{"compound": "NbTa5", "space_group": "P-3m1", "method": "MACE-MPA-0 (machine-learned potential)", "lowest optical phonon at the zone centre (negative if imaginary) [cm⁻¹]": 80.79}
{"compound": "GaPt2La", "space_group": "P63/mmc", "method": "DFT-r2SCAN", "remark": "doubtful", "density of states within about 0.2 eV of the Fermi level [states/eV per atom]": 0.460}
{"compound": "Al4Co2TaTi", "space_group": "Pmm2", "system": "+1.5% biaxial strain parallel to (010)", "method": "revTPSS", "computed band gap [eV]": 0.00}
{"compound": "BiMg6SbN", "space_group": "F-43m", "system": "+1% biaxial strain parallel to (001)", "method": "DFT-r2SCAN", "computed band gap [eV]": 0.00}
{"compound": "GaZn8Ti10Ge", "space_group": "I4/mmm", "method": "PET-MAD-S 1.6 (machine-learned potential)", "elastic constant C44 [GPa]": 85.50, "Poisson's ratio (Hill average)": 0.313, "longitudinal speed of sound in a polycrystal [km/s]": 5.226, "transverse speed of sound in a polycrystal [km/s]": 2.727, "elastic Debye temperature [K]": 366.6}
{"compound": "AlNiLa", "space_group": "P-62m", "method": "DFT-r2SCAN", "density [g/cm³]": 6.207, "mean distance to the nearest neighbour [Å]": 2.771, "lattice constant a [Å]": 7.117, "lattice constant c [Å]": 4.109, "mean distance from the Al site to its 12 nearest neighbours [Å]": 3.012}
{"compound": "CsIF6", "space_group": "R-3", "method": "DFT-r2SCAN", "onset of strong absorption (10 per μm) [eV]": 4.405, "reflectance at 589 nm [%]": 7.255, "refractive index at 589 nm": 1.737, "extinction coefficient at 589 nm": 0.000, "refractive index at 193 nm": 1.653}
{"compound": "Ag5Co", "space_group": "P4/mmm", "method": "MACE-MPA-0 (machine-learned potential)", "bulk modulus [GPa]": 92}
{"compound": "La2BaSe3", "space_group": "P-3m1", "method": "DFT-r2SCAN", "formation energy [eV/atom]": -2.29}
{"compound": "MnCoB2", "space_group": "Pmc21", "system": "at 8 GPa", "method": "DFT-HSE06", "remark": "doubtful: the cell isn't fully relaxed", "density of states within about 0.2 eV of the Fermi level [states/eV per atom]": 0.226, "spin polarisation near the Fermi level [%]": -21.28, "largest spin moment on one atom [μB]": 3.297}
{"compound": "C10HgMn2O10", "space_group": "P-1", "method": "rev-vdW-DF2", "hole mass (harmonic mean over directions) [m_e]": 3.816}
{"compound": "BiMoN3", "space_group": "Ama2", "system": "-1% uniaxial strain along [100]", "method": "DFT-HSE06", "lattice constant a [Å]": 3.724, "lattice constant b [Å]": 14.44, "lattice constant c [Å]": 5.731, "density [g/cm³]": 7.474, "mean distance to the nearest neighbour [Å]": 1.931, "shortest distance from N to its first shell of neighbours [Å]": 1.775}
{"compound": "WHf8", "space_group": "I4/mmm", "method": "PET-OMAD-S (machine-learned potential)", "volume [Å³/atom]": 20.8}
{"compound": "Ti6C3S2", "space_group": "C2/m", "system": "+2% equibiaxial strain in (100), other strain components zero", "method": "DFT (LDA)", "density of states within about 0.4 eV of the Fermi level [states/eV per atom]": 0.554}
{"compound": "ordered Zr0.75Ti0.25Se2", "space_group": "P-43m", "method": "DFT (LDA)", "formation energy [eV/atom]": -1.10}
{"compound": "TiSeS4", "space_group": "P2/m", "system": "cell parameters taken from ZrSeS4", "method": "DD-RSH-CAM", "computed smallest direct gap [eV]": 1.042}